Q: What does rigid-ion Morse (force field) give for TiGeSi2O8 [P3m1, #156] (under 10 GPa)?
A: The average volume per atom is 18 Å3/atom.

Q: What does PBE give for the silver copper mercury iodide AgCuHgI4 [P222, #16] (+1% (001) biaxial strain)?
A: The strain energy is 0.435 meV/atom and the mean biaxial stress (tension positive) is 0.207 GPa.